Computed values

Within LAK on r²SCAN geometries, an In atom (bonded to 5 O; 2.36 Å from the defect) at an O vacancy (charge +2; the missing O was bonded to 1 In, 1 Ga and 2 Zn; nearest metals Zn at 1.5 Å, Ga at 2.3 Å, In at 2.4 Å, Ga at 3.2 Å and Zn at 3.3 Å) in InGaZnO4 in a low-density amorphous state at 5.53 g/cm³ (remark: such values missed their lab check, which had only other elements; a learned potential made the glass) is found to have an indium-115 quadrupolar coupling C_Q of 378 MHz.

Within LAK on r²SCAN geometries, an In atom (bonded to 6 O; to 5 O without the defect; 2.86 Å from the defect) at an O vacancy holding two H (charge +2; as one H on metal and a hydroxyl; the missing O was bonded to 4 In; nearest metals In at 1.9 Å, In at 2.4 Å, In at 2.5 Å, In at 2.9 Å and Zn at 3.5 Å) in a-InZnO (In:Zn = 2:1) (remark: such values missed their lab check, which had only other elements; a learned potential made the glass) is found to have an indium-115 quadrupolar coupling C_Q of 375 MHz.

An In atom (bonded to 6 O at 2.07 to 2.36 Å) in amorphous In-Zn oxide (In:Zn = 5:1) (defect-free, quenched sample 4) was studied in HSE06 on r²SCAN geometries (remark: such values missed their lab check, which had only other elements; a learned potential made the glass), where its indium-115 quadrupolar coupling C_Q equals -249 MHz.

An In atom (bonded to 5 O; 3.41 Å from the defect) at an O vacancy (charge 0; the missing O was bonded to 1 In and 2 Zn; nearest metals Zn at 1.8 Å, In at 1.8 Å, Zn at 1.8 Å, In at 3.4 Å and In at 3.4 Å) in amorphous In-Ga-Zn-O (In:Ga:Zn = 1:3:2) was studied in LAK on r²SCAN geometries (remark: such values missed their lab check, which had only other elements; a learned potential made the glass), where its indium-115 quadrupolar coupling C_Q equals 261 MHz.

An In atom (with a share of the trapped electrons; neighbours O at 2.21, 2.25, 2.31, 2.35 and 2.40 Å; nearest metal In at 2.84 Å; 5.91 Å from the defect) at interstitial H (charge -1; as a hydroxyl; nearest metals In at 2.5 Å, In at 2.6 Å, In at 2.7 Å, Ga at 2.8 Å and Ga at 3.1 Å) in a-InGaO (In:Ga = 2:1) was studied in LAK on r²SCAN geometries (remark: such values missed their lab check, which had only other elements; a learned potential made the glass; metals trap two of the electrons, and in HSE06 such forms are almost never as stable as charge +1; includes a lasting rearrangement of the glass), where its indium-115 quadrupolar coupling C_Q equals -246 MHz and its asymmetry parameter of the nuclear quadrupole interaction equals 0.18.

An In atom (bonded to 6 O; 3.96 Å from the defect) at interstitial H (charge +1; as a hydroxyl; nearest metals Ga at 2.4 Å, In at 2.6 Å, Ga at 2.6 Å, In at 2.9 Å and In at 2.9 Å) in amorphous In-Ga-Zn-O (In:Ga:Zn = 3:1:1) was studied in LAK on r²SCAN geometries (remark: such values missed their lab check, which had only other elements; a learned potential made the glass; the sign means little, as η is near 1), where its indium-115 quadrupolar coupling C_Q equals -221 MHz.

An In atom (bonded to 5 O; 3.00 Å from the defect) at interstitial H (charge -1; as a hydroxyl; nearest metals Ga at 2.3 Å, Ga at 2.4 Å, In at 2.8 Å, In at 3.0 Å and In at 3.1 Å) in a-InGaO (In:Ga = 3:1) was studied in r2SCAN (remark: such values missed their lab check, which had only other elements; a learned potential made the glass; it may ionize in a larger cell; metals trap two of the electrons, and in HSE06 such forms are almost never as stable as charge +1), where its indium-115 quadrupolar coupling C_Q equals 171 MHz and its asymmetry parameter of the nuclear quadrupole interaction equals 0.71.

Within HSE06 on r²SCAN geometries, an In atom (bonded to 6 O; 2.59 Å from the defect) at two interstitial H from a split H2 (charge 0; as one H on metal and a hydroxyl; the metals nearest to either H are In at 1.8 Å, In at 2.6 Å, In at 2.6 Å, In at 2.6 Å and In at 2.7 Å) in amorphous In-Ga-Zn-O (In:Ga:Zn = 4:1:1) (remark: such values missed their lab check, which had only other elements; a learned potential made the glass) is found to have an indium-115 quadrupolar coupling C_Q of -300 MHz.

An In atom (bonded to 5 O at 2.11 to 2.21 Å) in amorphous In-Ga-Zn-O (In:Ga:Zn = 3:2:1) (quenched sample no. 6, free of defects) was studied in HSE06 on r²SCAN geometries (remark: such values missed their lab check, which had only other elements; a learned potential made the glass; the sign means little, as η is near 1), where its indium-115 quadrupolar coupling C_Q equals -154 MHz.

An In atom (bonded to 6 O; 3.58 Å from the defect) at an O vacancy (charge 0; the missing O was bonded to 3 In and 1 Zn; nearest metals In at 1.7 Å, Zn at 1.9 Å, In at 2.5 Å, In at 2.6 Å and In at 3.2 Å) in amorphous In-Ga-Zn-O (In:Ga:Zn = 2:1:3) was studied in HSE06 on r²SCAN geometries (remark: such values missed their lab check, which had only other elements; a learned potential made the glass; includes a lasting rearrangement of the glass), where its indium-115 quadrupolar coupling C_Q equals -155 MHz.

Within r2SCAN, an In atom (bonded to 6 O at 2.06 to 2.36 Å) in a-InZnO (In:Zn = 1:2) (quenched sample no. 5, free of defects) (remark: such values missed their lab check, which had only other elements; a learned potential made the glass; the sign means little, as η is near 1) is found to have an indium-115 quadrupolar coupling C_Q of 165 MHz and an asymmetry parameter of the nuclear quadrupole interaction of 0.95.

Within HSE06 on r²SCAN geometries, an In atom (bonded to 5 O at 2.07 to 2.40 Å) in a-InZnO (In:Zn = 1:1) (quenched sample no. 6, free of defects) (remark: such values missed their lab check, which had only other elements; a learned potential made the glass) is found to have an indium-115 quadrupolar coupling C_Q of 348 MHz.